{"formula": "luzonite Al0.25Ga0.75As", "sg": "P-43m", "xc": "LDA", "computed Eg^dir [eV]": 0.810, "measured": "Al0.25Ga0.75As (alloy, F-43m): band gap = 1.81 eV (film, 300 K, direct, reflectivity)"}
{"formula": "CaCdAsI", "sg": "Pmm2", "case": "at 1 GPa", "xc": "HSE06@PBE", "computed Eg^dir [eV]": 2.017}
{"formula": "ordered Hf0.5Zr0.5O2", "case": "free-standing 2D crystal, uniaxially strained in-plane by +2%, normal to a shortest lattice vector", "xc": "PW91", "computed Eg^dir [eV]": 4.580}
{"formula": "NaZnHCl2", "sg": "Pmmm", "case": "at 5 GPa", "xc": "LDA (VWN)", "computed Eg^dir [eV]": 3.161}